When the reaction OH* + nPrCOOH → C4H7O2* + H2O (nPrCOOH = butanoic acid) on methylated amorphous SiO2 (a model of SiOCH), with 2.8 Si-CH3 and 1.4 OH per nm² (1.45 nm² cell, gas at 10 Pa) is calculated with transition-state theory on ωB97M-V//r2SCAN+rVV10 (remark: not checked against measurements; one patch of a glass that a learned potential made; the slab may have a lower form), the Arrhenius activation energy of desorption of the gaseous product (250 °C) is 0.25 eV and the log10 of the rate constant of desorption of the gaseous product in s⁻¹ (250 °C) is 12.3.